Calculated properties

| compound | symmetry | system | functional | remark | energy of substitution [eV] |
|---|---|---|---|---|---|
| ZnIn₂SnAs₄ | #121 | Ga-for-Zn substitution (Ga_Zn), 1 of 4 replaced | DFT-LDA | doubtful: it includes the strain energy of another functional's geometry | 0.14 |
| BaScCuSe₃ | #63 | Br-for-Se substitution (Br_Se) (4-fold site), 1 of 18 replaced | r²SCAN+SOC | doubtful: it includes the strain energy of another functional's geometry | 0.81 |
| MgAgBi | #129 | Se-for-Bi substitution (Se_Bi), 1 of 8 replaced | DFT (PBEsol) | - | -0.50 |
| MgLa₂Zn₃Al₄ | #21 | Hg-for-Al substitution (Hg_Al) (site 1 of 3), 1 of 12 replaced | DFT (r2SCAN) | - | 0.31 |
| Au₂CuIn₂Sn | #115 | Zn-for-Cu substitution (Zn_Cu), 1 of 4 replaced | DFT (PBEsol) | - | -0.75 |
| LuAuAl | #157 | Y-for-Lu substitution (Y_Lu), 1 of 9 replaced | DFT (r2SCAN) | - | -0.06 |
| Ca₂AsH | #63 | Sc-for-Ca substitution (Sc_Ca) (12-fold site), 1 of 16 replaced | DFT (PBEsol) | - | 0.33 |
| CaNi₄Ga₈ | #12 | Pt-for-Ni substitution (Pt_Ni), 1 of 8 replaced | MACE-MPA-0 (machine-learned potential) | - | -0.52 |
| InAuZrTe₃ | #2 | Hg-for-In substitution (Hg_In), 1 of 6 replaced | DFT (PBEsol) | - | 0.27 |
| TaCoSi | Pnma | Hf substituting for Ta, 1 in 8 | DFT (r2SCAN) | - | -0.32 |
| orthorhombic tungsten diphosphide | - | Al-for-W substitution (Al_W), 1 of 12 replaced | r²SCAN+SOC | doubtful: it includes the strain energy of another functional's geometry | 1.90 |
| stannite-type copper zinc tin sulfide | - | Pd-for-Zn substitution (Pd_Zn), 1 of 4 replaced | MACE-MPA-0 (machine-learned potential) | - | 1.53 |
| 2H-YCuO2 | P63/mmc | Ge substituting for Cu, 1 in 8 | DFT (PBEsol) | - | 0.54 |
| BeCu₂SiTe₄ | #121 | Pd-for-Cu substitution (Pd_Cu), 1 of 8 replaced | PET-OMat-S+D3(BJ) (machine-learned potential) | - | 0.11 |
| ditantalum nitride (Ta₂N) | #162 | Pb-for-Ta substitution (Pb_Ta), 1 of 18 replaced | DFT (r2SCAN) | - | 4.92 |
| MgCd₂Hg₂Te₅ | #22 | Sb-for-Te substitution (Sb_Te) (next to 4 Hg), 1 of 15 replaced | PET-OMat-S (machine-learned potential) | - | 0.79 |